First-principles data

- SiMe3(NMe2) adsorbed on bare amorphous Al2O3, coverage 0.90 per nm², intact: r2SCAN+rVV10 (remark: one small patch, and a learned potential made the glass; at best metastable, as a reacted form is lower in r2SCAN+rVV10) shortest bond from adsorbate N to surface Al 2.01 Å, largest change in d(Si–N) from the free to the adsorbed molecule 0.099 Å, largest change in d(C–N) from the free to the adsorbed molecule 0.042 Å, largest change in d(Si–C) from the free to the adsorbed molecule -0.013 Å
- HMe-amd adsorbed on Al-terminated Ni2Al3(10-11), HMe-amd: N,N'-dimethylacetamidine: rev-vdW-DF2 shortest N–Al bond length between adsorbate and surface 2.00 Å, shortest C–Al bond length between adsorbate and surface 2.12 Å, maximum C-N bond length within the adsorbate 1.53 Å, intramolecular C–C bond length of the adsorbed species 1.52 Å
- NH2 adsorbed on the mixed aluminum/nickel-terminated (110) face of NiAl already covered with 6.4 NH species per square nanometer, 0.94 nm² cell: rev-vdW-DF2 shortest N–Al bond length between adsorbate and surface 1.92 Å, shortest N–Ni bond length between adsorbate and surface 2.06 Å, intramolecular N–H bond length of the adsorbed species 1.02 Å